Simulation summary

[TPSS] antifluorite Mg2Ge (Fm-3m, No. 225), substitutional P impurity at the Ge site (P_{Ge}), 1 in 8: substitution energy = -0.5 eV
[PET-OMat-S (machine-learned potential)] monoclinic indium gallium phosphide In5GaP6 (Pm, No. 6), substitutional Zn impurity at the In site (Zn_{In}) (site 1 of 5), 1 in 10: substitution energy = 0.3 eV
[DFT (PBE)] trigonal ZrNb3Si2C6 (P3m1, No. 156), substitutional N impurity at the C site (N_{C}) (site 3 of 6), 1 in 18: substitution energy = -1.0 eV
[PET-OMat-S+D3(BJ) (machine-learned potential)] hexagonal WSSe (P-6m2, No. 187), substitutional Sb impurity at the W site (Sb_{W}) (next to 6 Se), 1 in 12: substitution energy = 4.5 eV
[DFT (PBEsol)] tetragonal Mg2AsH (P4/mmm, No. 123), substitutional Te impurity at the As site (Te_{As}), 1 in 8: substitution energy = 0.0 eV
[DFT (r2SCAN)] trigonal gallium aluminum nitride Ga2AlN3 (P3m1, No. 156), substitutional C impurity at the N site (C_{N}) (next to 3 Al and 1 Ga), 1 in 12 (remark: doubtful: it includes the strain energy of another functional's geometry): substitution energy = 4.5 eV
[DFT-LDA] tetragonal HfSiS (P4/nmm, No. 129), substitutional Pb impurity at the Hf site (Pb_{Hf}), under -1% of biaxial strain in the (001) plane, 1 in 8: substitution energy = 5.2 eV
[DFT (PBE)] defect chalcopyrite CdAl2Te4, substitutional In impurity at the Cd site (In_{Cd}), 1 in 5: substitution energy = 0.8 eV
[DFT (PBEsol)] rhombohedral calcium palladium bromide CaPdBr6 (R-3, No. 148), substitutional Ir impurity at the Pd site (Ir_{Pd}), 1 in 4 (remark: doubtful: it includes the strain energy of another functional's geometry): substitution energy = 0.1 eV
[DFT-LDA] pilsenite (Bi4Te3), substitutional P impurity at the Te site (P_{Te}) (3-fold site), 1 in 12 (remark: doubtful: it includes the strain energy of another functional's geometry): substitution energy = 1.0 eV
[PW91] minrecordite CaZnC2O6, substitutional Al impurity at the C site (Al_{C}), 1 in 8 (remark: doubtful: it includes the strain energy of another functional's geometry): substitution energy = -0.1 eV
[DFT-LDA] cubic ordered Nb3Al0.5Ga0.5 (Pm-3, No. 200), substitutional Pb impurity at the Ga site (Pb_{Ga}), 1 in 4 (remark: doubtful: it includes the strain energy of another functional's geometry): substitution energy = 1.0 eV
[DFT-LDA] rhombohedral potassium copper antimonide K5CuSb2 (R-3m, No. 166), substitutional Ge impurity at the Sb site (Ge_{Sb}), under +1.2% of biaxial strain in the (0001) plane (on the ordered crystal's own axes), 1 in 8 (remark: doubtful: it includes the strain energy of another functional's geometry): substitution energy = 1.9 eV
[DFT (r2SCAN)] 6R-CaSi2, substitutional Al impurity at the Si site (Al_{Si}) (site 1 of 2), 1 in 16 (remark: doubtful: it includes the strain energy of another functional's geometry): substitution energy = 0.3 eV
[DFT (PBE)] EuGe2-type BaSi2, substitutional La impurity at the Ba site (La_{Ba}), 1 in 9: substitution energy = -0.5 eV
[PBE+D3(BJ)-ATM] GaAlP2 (P-4m2), Cd substituting for Ga, 1 in 8 (remark: doubtful): substitution energy = 1.6 eV
[DFT (PBE)] cubic RbAu intermetallic (Pm-3m, No. 221), substitutional Hg impurity at the Au site (Hg_{Au}), 1 in 16 (remark: doubtful): substitution energy = -0.1 eV
[PET-MAD-S 1.6 (machine-learned potential)] LaVGe3 (P63/mmc), K substituting for La, 1 in 6: substitution energy = 2.7 eV
[DFT (PBE)] cubic Ti2MnOs intermetallic (Fm-3m, No. 225), substitutional Zn impurity at the Mn site (Zn_{Mn}), 1 in 8: substitution energy = 0.2 eV
[DFT (PBE)] cubic Be4ReGa intermetallic (F-43m, No. 216), substitutional Li impurity at the Ga site (Li_{Ga}), 1 in 8 (remark: doubtful: it includes the strain energy of another functional's geometry): substitution energy = 0.6 eV
[PET-OMat-S (machine-learned potential)] ordered In0.25Ga0.75Se, substitutional Hg impurity at the In site (Hg_{In}) in a sheet, 1 in 4: substitution energy = 0.9 eV
[PET-OMAD-S (machine-learned potential)] orthorhombic scandium aluminum nitride Sc2AlN3 (Immm, No. 71), substitutional Pb impurity at the Sc site (Pb_{Sc}), 1 in 10: substitution energy = 7.5 eV
[MACE-MPA-0 (machine-learned potential)] orthorhombic KBa2AsBr2 (Amm2, No. 38), substitutional Sr impurity at the Ba site (Sr_{Ba}), 1 in 8: substitution energy = 0.1 eV
[DFT (PBE)] sillimanite (Al2SiO5), substitutional Ge impurity at the Si site (Ge_{Si}), 1 in 4: substitution energy = 3.6 eV
[SevenNet-l3i5 (machine-learned potential)] rhombohedral Ti2CN (R-3m, No. 166), substitutional S impurity at the N site (S_{N}), 1 in 7: substitution energy = 1.5 eV
[PET-MAD-S 1.6 (machine-learned potential)] tetragonal strontium gold silicide SrAuSi3 (I4mm, No. 107), substitutional In impurity at the Au site (In_{Au}), 1 in 5: substitution energy = 1.7 eV
[PBE+D3(BJ)] monoclinic ordered Sn0.25Ge0.75C (Pm, No. 6), substitutional Li impurity at the Ge site (Li_{Ge}) (site 1 of 3), 1 in 12 (remark: doubtful: it includes the strain energy of another functional's geometry): substitution energy = 0.8 eV
[optB88-vdW] monoclinic NbTe2, substitutional In impurity at the Nb site (In_{Nb}) (site 1 of 2), 1 in 9 (remark: doubtful: it includes the strain energy of another functional's geometry): substitution energy = 1.8 eV
[DFT (PBEsol)] A15 Nb3Pb (Pm-3n), Sb substituting for Pb, 1 in 8: substitution energy = -1.6 eV
[DFT (PBE)] Hf2ZrTiO8 (Pmm2), N substituting for O (site 2 of 6), 1 in 16: substitution energy = 5.3 eV
[r2SCAN+rVV10] SnSi3Ge4 (P-43m), Ga substituting for Sn, 1 in 4 (remark: doubtful): substitution energy = -0.2 eV
[PBE+D3(BJ)] rhombohedral Sb2Se2Te (R-3m, No. 166), substitutional Bi impurity at the Te site (Bi_{Te}), 1 in 7: substitution energy = 1.1 eV